Computed values

## ordered Ba$_{0.75}$Sr$_{0.25}$C$_{2}$ [#5]
optB88-vdW results
remark: doubtful: it includes the strain energy of another functional's geometry
mixing energy relative to BaC$_{2}$ and SrC$_{2}$ in the C2/c structure: 3.282 meV/atom